W2CuGa (Pmmm) by MS2 -> density of states within about 0.2 eV of the Fermi level 0.510 states/eV per atom
InGa₃As₄ (Pmm2, No. 25), ε_biax = +0.5% in the (010) plane by GFN1-xTB (tight binding) -> lowest optical phonon at the zone centre (negative if imaginary) 38.45 cm⁻¹